Computed values

compound	case	method	remark	result
SiHF3 on Si-terminated C54-TiSi2(111)	-	optB88-vdW//rev-vdW-DF2	the same calculation in rev-vdW-DF2 missed its lab check; a pose with a barely broken bond is lower; some starts fell apart, so it may be short-lived	E_ads (negative if bound) -0.25 eV; E_form (ref. HF(g), SiH4(g), H2(g)) -4.32 eV
amorphous In-Ga-Zn oxide (In:Ga:Zn = 1:3:2)	O atom (bonded to 2 Ga and 1 Zn; 3.22 Å from the defect) at an O vacancy (charge +2; the missing O was bonded to 3 Ga; nearest metals Ga at 1.7 Å, Ga at 1.9 Å, Zn at 3.1 Å, Zn at 3.3 Å and Ga at 3.4 Å)	r2SCAN	such values missed their lab check; a learned potential made the glass; includes a lasting rearrangement of the glass	C_Q (e²qQ/h) of ¹⁷O 3.89 MHz; electric field gradient asymmetry parameter 0.53